Simulation summary

With DFT (PBE), we obtain for the (010) surface plane of SnAlY$_{2}$Si$_{2}$ (space group C2/m) (8.3 Å film) a near-Fermi-level density of states (DOS, window half-width ≈ 0.2 eV) of 0.439 states/eV per atom.
Calculations on the (100) surface plane of CoIrGeSi (space group P2$_{1}$) (9.2 Å film) with optB88-vdW yield a near-Fermi-level density of states (DOS, window half-width ≈ 0.2 eV) of 0.779 states/eV per atom.
Calculations on the (110) surface of Ru3Ni (space group Cmc21) (9.0 Å film) with DFT (LDA) yield a near-Fermi-level density of states (DOS, window half-width ≈ 0.2 eV) of 1.477 states/eV per atom.
Calculations on the (100) surface of VCoB2 (space group I-4m2) (4.4 Å film) with DFT (r2SCAN) yield a near-Fermi-level density of states (DOS, window half-width ≈ 0.2 eV) of 0.779 states/eV per atom.
Calculations on the (010) surface plane of CoScSi (space group Pnma) (3.9 Å film) with DFT (PBEsol) yield a near-Fermi-level density of states (DOS, window half-width ≈ 0.2 eV) of 0.926 states/eV per atom.
Calculations on a (11-20) thin film of Ta$_{2}$CS (about 8 Å thick (on the ordered crystal's own axes)) with DFT (PBE) yield a near-Fermi-level density of states (DOS, window half-width ≈ 0.2 eV) of 0.481 states/eV per atom.
With DFT (r2SCAN), we obtain for the (100) surface plane of MoTiC (space group I-4m2) (8.5 Å film) a near-Fermi-level density of states (DOS, window half-width ≈ 0.2 eV) of 0.715 states/eV per atom.
With DFT (PBE), we obtain for a (110) thin film of CuAl$_{2}$ (about 8 Å thick, with Ru for the outermost Al) (remark: doubtful) a near-Fermi-level density of states (DOS, window half-width ≈ 0.2 eV) of 0.954 states/eV per atom.
Calculations on the (001) surface plane of B33 NiHf (space group Cmcm) (6.1 Å film) with DFT (PBE) yield a near-Fermi-level density of states (DOS, window half-width ≈ 0.2 eV) of 1.060 states/eV per atom.
Calculations on the (110) surface plane of HfV$_{2}$Si (space group Fm-3m) (8.6 Å film) with DFT (PBE) (remark: doubtful) yield a near-Fermi-level density of states (DOS, window half-width ≈ 0.2 eV) of 1.129 states/eV per atom.
Calculations on a sheet of PdNb2S6 (space group C2/m) (2 layers) with r²SCAN+D3(BJ) yield a near-Fermi-level density of states (DOS, window half-width ≈ 0.2 eV) of 0.145 states/eV per atom.
Calculations on the (10-10) surface plane of hexagonal close-packed ruthenium (11.6 Å film) with optB88-vdW yield a near-Fermi-level density of states (DOS, window half-width ≈ 0.2 eV) of 1.216 states/eV per atom.